1T-lithium titanium disulfide by r2SCAN+rVV10 (remark: the magnetic order is undecided) → largest site-resolved magnetic moment 0.62 μ_B, volume magnetization μ$_{0M}$ 0.15 T, Fermi-level spin polarization magnitude 27 %, FM stabilisation energy against the most favourable competing order 3 meV per magnetic atom
Tb-Cu-Sn compound Tb$_3$Cu$_4$Sn$_4$ in Immm, (0 1 1) slab by r²SCAN → non-dissociative CH$_4$ adsorption energy with the r2SCAN functional -0.30 eV
Mg-Ga compound Mg$_2$Ga in I4/mmm by r²SCAN → mass density 3.26 g cm⁻³, energy above the convex hull of competing phases 80 meV/atom, E$_{coh}$ per atom 2.16 eV per atom, Fermi-level density of states 0.29 per eV per atom [experiment: Mg2Ga (P-62c): density = 3.25 g/cm³ (single crystal, X-ray density)]
sodium lithium hydride (NaLi$_4$H$_5$) in R$\bar{3}$m by HSE → calculated band gap E$_g$ 4.51 eV
Ti on 2-plane Si on GaP(110) by our DFT code (LDA) → energy barrier for electrons 1.61 eV, base-10 logarithm of the density of mid-gap states 13.84 per eV and cm², work of separation 3.02 J m-2
nickel digermanide in Fm$\bar{3}$m by r²SCAN → net magnetization 0.00 μB per atom
solute Ag in host Rh (T = 750 °C, −0.5 GPa applied) by GGA-PBEsol (remark: positive pressure is hydrostatic tension) → migration barrier for solute–vacancy exchange 1.10 eV, attempt frequency ν$_0$ 3.59 THz
La5InN4 in Cmmm, (010) surface by GGA-PBE → surface energy γ 0.34 J m-2
Hf-Sn compound HfSn$_2$ in P6$_2$22, O in an interstitial position (O$_\text{i}$) by r²SCAN → binding energy for single-O insertion 2.38 eV, V(host + one O atom) − V(host) 15.7 Å3, change in total magnetic moment of the cell on adding one O atom 0.00 μ_B
CdGeO3 ilmenite in R-3 by DD-r2SCANH with spin-orbit coupling → calculated band gap E$_g$ 4.40 eV
B2 NbRu in Pm-3m by r²SCAN → largest site-resolved magnetic moment 0.43 μ_B, volume magnetization μ$_{0M}$ 0.18 T, Fermi-level spin polarization magnitude 50 %, FM stabilisation energy against the most favourable competing order 17 meV per magnetic atom
LuInI4 in P2/c by r²SCAN → volume per atom 45.3 Å³/atom
cesium scandium molybdate in P$\bar{3}$m1 by HSE → calculated smallest valence-to-conduction band separation at the same k-point 5.20 eV
GaN doped with germanium by VASP (PBE+U) → transition level referenced to the VBM 1.640 eV, radiative capture coefficient for electrons 0.164 10⁻¹³ cm³/s
Be-doped (10^15.4 cm⁻³) GaAs alloyed with 10% GaP and grown at 800 °C with an anion share of 0.4 by VASP (PBEsol with hybrid band edges) → log₁₀ of the hole density in cm⁻³ 15.41, base-10 logarithm of the compensating charge per cubic centimeter 13.1, log10 of the solubility limit in cm⁻³ 19.84, dopant chemical potential relative to saturation -1.57 eV
yttrium sesquitelluride in Fddd by r2SCAN+rVV10 → formation energy per atom -1.69 eV per atom
rubidium rhodium phosphide (RbRh$_2$P$_2$) in I4/mmm by r2SCAN+rVV10 → volume per atom 20.6 Å³/atom
sodium aluminum silicide (NaAlSi) in P4/nmm by r2SCAN+rVV10 → mass density 2.12 g cm⁻³, energy above the convex hull of competing phases -100 meV/atom, E$_{coh}$ per atom 3.37 eV per atom, Fermi-level density of states 0.12 per eV per atom
ThNCl in P4/nmm, (001) surface by HSE06, with the vacuum from r2SCAN → ionization energy I from DFT-HSE06 6.49 eV, depth of the HSE06 conduction band minimum below the vacuum level 2.80 eV
scandium iridium boride (ScIr$_3$B$_4$) in P6$_3$/m by r²SCAN → mass density 12.84 g cm⁻³, energy above the convex hull of competing phases -44 meV/atom, E$_{coh}$ per atom 6.90 eV per atom, Fermi-level density of states 0.11 per eV per atom
platinum silver boride (Pt$_3$AgB) in P3m1 by GGA-PBE → formation energy per atom -0.12 eV per atom
titanium tantalum oxide (TiTa$_2$O$_7$) in I$\bar{4}$m2 by r²SCAN → formation energy per atom -3.14 eV per atom
niobium-doped MoSe$_2$ with a dopant concentration of 10^20.7 cm⁻³, annealed at 675 °C after growth at 1100 °C, an anion share of 0.88 and a hydrogen partial pressure of 10^−4 bar by our DFT code (r2SCAN) → log₁₀ of the hole density in cm⁻³ 20.70, log10 of the solubility limit in cm⁻³ 20.88, dopant chemical potential relative to saturation -0.121 eV
Cu$_2$B$_3$N$_3$I$_2$ in P321 by r2SCAN+rVV10 → energy above the convex hull of competing phases 31 meV/atom